Calculated properties

r2SCAN+D3(BJ) gives a neutral vanadium vacancy (Vac_V) in rhombohedral HfZrVS₆ (R3) (36-atom cell) a mean radial shift ⟨Δr⟩ of the defect's first neighbours (negative if inward) of 0.182 Å and a greatest distance moved by any host atom of 0.255 Å. GFN1-xTB (tight binding) gives a neutral Ge vacancy (site 2 of 5) in Ge13Si (R3) (42-atom cell) a calculated gap between the highest occupied and lowest unoccupied levels of 0.000 eV. r2SCAN+SOC predicts that a neutral molybdenum vacancy (VMo) (next to 3 S and 3 Se) in trigonal TaMoS₃Se (P3m1) (36-atom cell) has a near-Fermi-level density of states (DOS, window half-width ≈ 0.4 eV) of 0.485 states/eV per atom. HSE06 gives the (11-20) facet of trigonal CoNiCu₂ (P3m1) (7.4 Å film) a near-Fermi-level density of states (DOS, window half-width ≈ 0.2 eV) of 0.237 states/eV per atom, a DOS spin polarization near E_F of 5.23 % and a maximum atom-resolved spin moment of 2.275 μ_B.